- orthorhombic Be2 Cu1 N5 P2 [C222_1]: DD-r²SCANH with spin-orbit coupling excess of the least direct gap over the band gap by DD-r2SCANH 0.12 eV
- NiAs-type baria: r2SCAN meta-GGA density 6.20 g/cm³, energy above competing phases 15 meV/atom, cohesive energy 5.18 eV/atom; vs expt.: BaO (Fm-3m): cohesive energy = 984 kJ/mol (heats of formation); BaO (halite, Fm-3m): density = 6.09 g/cm³ (calculated from molar volume)
- La2OsPtAl2 [Pmc21], (021) surface: r2SCAN meta-GGA surface energy 1.13 J/m2
- rhombohedral B12 Mg2 V5 [R-3m]: DFT (PBEsol) shear modulus 140 GPa, Young's modulus 345 GPa
- rock-salt TiN [Fm-3m]: DFT (PBEsol) net magnetic moment 0.00 μB/atom
- hexagonal TlInSe2 (thallium indium selenide) [P6_3/mmc]: r²SCAN+rVV10 net magnetic moment 0.00 μB/atom
- tetragonal ordered W0.5Mo0.5B [I4_1md], (001)-oriented surface: r2SCAN meta-GGA surface energy 2.82 J/m2
- cubic La1 Ni1 Si1 [P2_13]: r2SCAN meta-GGA root-mean-square Fermi velocity 1.95 10⁵ m/s, plasma frequency along a 2.15 eV, plasma frequency along b 2.15 eV, plasma frequency along c 2.15 eV
- triclinic Ag5 Cs12 Cu1 Ge1 S19 Ta5 Te5 [P1], neutral missing Ag atom (v_Ag): r²SCAN+rVV10 change of the net moment by a vacancy 1 μB
- monoclinic ordered CsBa0.5Sr0.5I3 [P2_1/c]: HSE06 hybrid DFT theoretical band gap 5.12 eV
- monoclinic Ac1 Rh2 Si2 [P2_1/c], (100)-oriented surface: r2SCAN meta-GGA surface energy 1.53 J/m2
- Ga2TaSbO8 [P2/c]: HSE06 hybrid DFT complexity factor of the electrons in HSE06 2.7, electron mass in HSE06, in the lightest direction 0.95 mₑ, electron mass in HSE06, in the heaviest direction 7.63 mₑ, least vertical distance from the electrons' band to the next, near its edge, in HSE06 0.00 eV, assured complexity factor of the electrons in HSE06 1.9, assured density-of-states mass of the electrons in HSE06 2.85 mₑ
- rhombohedral C38 Nb18 Sc1 V18 Y1 [R-3]: r2SCAN meta-GGA density 6.75 g/cm³, energy above competing phases 112 meV/atom, cohesive energy 7.06 eV/atom, states at Fermi level 0.43 per eV per atom
- Zn3Si8N10 [P21/m]: r2SCAN meta-GGA bulk modulus 78 GPa
- monoclinic Li2 S3 Ti1 [C2/m]: r²SCAN+rVV10 bulk modulus 57 GPa
- cubic Ca7 O8 Pb1 [Fm-3m]: r2SCAN meta-GGA net magnetic moment 0.00 μB/atom